Simulation summary

NbScLaNaO₆ (space group C2/m) (+2% strain applied along the [100] axis) was studied in GGA-PBEsol (remark: doubtful), where its effective mass of electrons equals 0.83 m_0.

Within DFT-LDA, ordered In₀.₅Al₀.₅P₀.₅As₀.₅ (space group R3m) is found to have an effective mass of electrons of 0.07 m_0.

Within GGA-PBEsol, LaScO₃ (space group R3c) is found to have an effective mass of electrons of 2.62 m_0.

Within GGA-PBEsol, alpha-CsSO₂F (space group Pnma) (biaxial ε_∥ = -3%, (001) plane) (remark: doubtful) is found to have an effective mass of electrons of 3.00 m_0.

A two-dimensional crystal of As₂STe₂ was studied in GGA-PBE, where its effective mass of electrons equals 0.09 m_0.

ordered ZnTe₀.₇₅S₀.₂₅ (space group P4̄3m) (biaxial ε_∥ = -1.6%, (001) plane) was studied in GGA-PBE (remark: doubtful), where its effective mass of electrons equals 0.12 m_0.

Within DFT-LDA, YIn4N5 (space group I4/m) (-0.75% biaxial strain in the (001) plane) is found to have an effective mass of electrons of 0.11 m_0.

Within mBJ, InGa2AlO6 (space group Cm) is found to have an effective mass of electrons of 0.36 m_0.

Within GFN1-xTB (tight binding), ordered Ge₀.₅Si₂.₅N₄ (space group Pm) (biaxial ε_∥ = -4.5%, (001) plane) is found to have an effective mass of electrons of 0.74 m_0.

SnTi₂PbO₆ (space group P4/mmm) was studied in PBE+U (remark: doubtful), where its effective mass of electrons equals 0.72 m_0.

Within rev-vdW-DF2, ordered Cd₀.₅Zn₀.₅Te (space group P3m1) (-1% strain applied along the [112̄0] axis) is found to have an effective mass of electrons of 0.05 m_0.

SnGeHfSiO₈ (space group Imm2) was studied in GGA-PBEsol, where its effective mass of electrons equals 0.30 m_0.